Calculated properties

Zr4Ta3 (space group P6/mmm, hexagonal) was studied in r2SCAN, where its resistivity times mean free path along worst axis equals 12.9 ×10⁻¹⁶ Ω m².
Zr5Nb2 (space group I4/mmm, tetragonal) was studied in r2SCAN, where its reflectance (450 nm) equals 53 %, its reflectance (550 nm) equals 52 %, its reflectance (633 nm) equals 59 % and its reflectance (650 nm) equals 61 %.
CsSbTe2 (space group P2_1/c, monoclinic) was studied in r2SCAN+rVV10, where its formation energy equals -0.64 eV/atom.
Within r2SCAN, NaSi (space group C2/c, monoclinic) is found to have a formation energy of -0.07 eV/atom.